Computed values

| crystal | system | functional | remark | ΔE<sub>TS</sub> (vs. separated reactants) [eV] | activation energy from the adsorbed state [eV] | ΔE<sub>TS</sub> = E<sub>TS</sub>(with inhibitor) − E<sub>TS</sub>(without inhibitor), best site on each surface [eV] |
|---|---|---|---|---|---|---|
| Cu(111) (clean surface) | reaction HfCl4 → HfCl3* + Cl* at a full inhibitor layer of pyrrole (bound by pyrrole → C4H4N* + ½ H2; 4.0 per nm²), A = 1.48 nm² per cell | optB88-vdW//r2SCAN+rVV10 | not checked against measurements; an unconfirmed saddle; the inhibitors move aside, over an unknown barrier | -0.78 | 0.35 | -0.07 |